Crystal; System; Theory; Remark; Result
Ga2O3 in the amorphous phase; O atom (bonded to 3 Ga at 1.82 to 1.93 Å) (the higher in coupling of 2 such), quenched, defect-free, sample ID 8; r2SCAN with semicore states; "such values missed their lab check; a learned potential made the glass"; ¹⁷O quadrupolar coupling constant C_Q 5.93 MHz
amorphous oxide with a metal composition of In:Ga:Zn = 1:4:1; "O atom (bonded to 1 In, 2 Ga and 1 Zn; 3.61 Å from the defect) at an O vacancy (charge 0; the missing O was bonded to 2 Ga and 1 Zn; nearest metals Ga at 1.5 Å, Ga at 1.6 Å, Zn at 2.7 Å, Ga at 3.0 Å and Ga at 3.5 Å)"; HSE06 on r2SCAN geometries; "such values missed their lab check; a learned potential made the glass"; ¹⁷O quadrupolar coupling constant C_Q 4.85 MHz
amorphous In-Zn oxide (In:Zn = 1:1); "O atom (bonded to 3 In and 1 Zn; 3.49 Å from the defect) at interstitial H (charge -1; as a hydroxyl; nearest metals In at 2.5 Å, In at 2.5 Å, In at 2.7 Å, Zn at 2.8 Å and In at 2.9 Å)"; LAK on r2SCAN geometries; "such values missed their lab check; a learned potential made the glass; it may ionize in a larger cell; metals trap two of the electrons, and in HSE06 such forms are almost never as stable as charge +1"; ¹⁷O quadrupolar coupling constant C_Q 1.91 MHz
amorphous oxide with a metal composition of In:Ga:Zn = 3:2:1; "O atom (bonded to 1 In, 1 Ga and 1 Zn; 3.50 Å from the defect) at an O vacancy (charge +2; the missing O was bonded to 1 In and 2 Ga; nearest metals Ga at 1.9 Å, Ga at 2.1 Å, In at 2.1 Å, In at 3.3 Å and Ga at 3.5 Å)"; r2SCAN; "such values missed their lab check; a learned potential made the glass; includes a lasting rearrangement of the glass"; "¹⁷O quadrupolar coupling constant C_Q 4.32 MHz; asymmetry ηQ of the quadrupole coupling tensor 0.48"
a-GaZnO (Ga:Zn = 5:1); "O atom (bonded to 2 Ga and 1 Zn; 3.34 Å from the defect) at an O vacancy with one H 3.9 Å away (charge +1; as H on metal; the missing O was bonded to 3 Ga; the metals nearest to the vacant site are Ga at 1.8 Å, Ga at 2.1 Å, Ga at 2.4 Å, Ga at 2.9 Å and Ga at 3.2 Å)"; HSE06 on r2SCAN geometries; "such values missed their lab check; a learned potential made the glass"; ¹⁷O quadrupolar coupling constant C_Q 6.18 MHz
a-InGaO (In:Ga = 1:5); "O atom (bonded to 3 Ga; 3.56 Å from the defect) at an O vacancy holding two H (charge 0; as two H on metals; the missing O was bonded to 1 In and 2 Ga; nearest metals Ga at 2.0 Å, In at 2.0 Å, Ga at 2.4 Å, Ga at 3.0 Å and Ga at 3.2 Å)"; r2SCAN; "such values missed their lab check; a learned potential made the glass"; "¹⁷O quadrupolar coupling constant C_Q 4.82 MHz; asymmetry ηQ of the quadrupole coupling tensor 0.43"
amorphous In-Ga-Zn oxide (In:Ga:Zn = 2:3:1); O atom (bonded to 3 Ga at 1.81 to 1.90 Å), defect-free, quenched sample 6; r2SCAN with semicore states; "such values missed their lab check; a learned potential made the glass"; ¹⁷O quadrupolar coupling constant C_Q 6.08 MHz
a-GaZnO (Ga:Zn = 1:2); "O atom (bonded to 3 Zn; to 4 Zn without the defect; 3.69 Å from the defect) at an O vacancy (charge 0; the missing O was bonded to 1 Ga and 2 Zn; nearest metals Zn at 1.6 Å, Zn at 1.6 Å, Ga at 1.6 Å, Zn at 3.3 Å and Zn at 3.4 Å)"; HSE06 on r2SCAN geometries; "such values missed their lab check; a learned potential made the glass"; ¹⁷O quadrupolar coupling constant C_Q 3.09 MHz
a-InGaO (In:Ga = 1:2); "O atom (bonded to 1 In and 2 Ga; to 2 In and 1 Ga without the defect; 1.63 Å from the defect) at an O vacancy with one H 3.4 Å away (charge +1; as H on metal; the missing O was bonded to 1 In and 3 Ga; the metals nearest to the vacant site are Ga at 1.8 Å, Ga at 2.0 Å, Ga at 2.2 Å, In at 2.7 Å and Ga at 3.3 Å)"; HSE06 on r2SCAN geometries; "such values missed their lab check; a learned potential made the glass"; ¹⁷O quadrupolar coupling constant C_Q 3.68 MHz
amorphous oxide with a metal composition of In:Ga:Zn = 1:1:4; "O atom (bonded to 1 In, 1 Ga and 2 Zn; 3.47 Å from the defect) at an O vacancy (charge +2; the missing O was bonded to 1 Ga and 2 Zn; nearest metals Zn at 2.1 Å, Zn at 2.3 Å, Ga at 2.9 Å, Zn at 3.1 Å and Zn at 3.2 Å)"; HSE06 on r2SCAN geometries; "such values missed their lab check; a learned potential made the glass"; ¹⁷O quadrupolar coupling constant C_Q -1.75 MHz
a-InZnO (In:Zn = 5:1); "O atom (bonded to 3 In; 3.78 Å from the defect) at interstitial H (charge -1; as a hydroxyl; nearest metals In at 2.6 Å, In at 2.8 Å, In at 2.8 Å, In at 2.8 Å and In at 2.8 Å)"; LAK on r2SCAN geometries; "such values missed their lab check; a learned potential made the glass; it may ionize in a larger cell; metals trap two of the electrons, and in HSE06 such forms are almost never as stable as charge +1; includes a lasting rearrangement of the glass"; ¹⁷O quadrupolar coupling constant C_Q 4.52 MHz
a-InZnO (In:Zn = 1:5); "O atom (bonded to 2 In and 2 Zn; 2.94 Å from the defect) at interstitial H (charge -1; as a hydroxyl; nearest metals Zn at 2.3 Å, Zn at 2.3 Å, Zn at 2.6 Å, In at 2.6 Å and In at 2.6 Å)"; r2SCAN; "such values missed their lab check; a learned potential made the glass; metals trap two of the electrons, and in HSE06 such forms are almost never as stable as charge +1"; "¹⁷O quadrupolar coupling constant C_Q 3.25 MHz; asymmetry ηQ of the quadrupole coupling tensor 0.28"